bare α-Al<sub>2</sub>O<sub>3</sub>(1-102) slab, ordered monolayer of the sulfonic acid C12H26O3S (R-SO3H → RSO3* + H*, R = dodecyl, H* on a surface anion), 2.74 molecules per square nanometre, with 2 in the computational cell | rev-vdW-DF2 (remark: this kind of calculation missed its lab check; such tilts were far too large) | tail tilt ⟨θ⟩ from the surface normal 61.5 deg
bare hexagonal La<sub>2</sub>O<sub>3</sub>(0001), ordered monolayer of the thiol C18H38S (R-SH → RS* + H*, R = octadecyl, H* on a surface anion), 3.74 molecules per square nanometre, with 2 in the computational cell | rev-vdW-DF2 (remark: this kind of calculation missed its lab check; such tilts were far too large; includes a rearrangement of the surface) | tail tilt ⟨θ⟩ from the surface normal 47.5 deg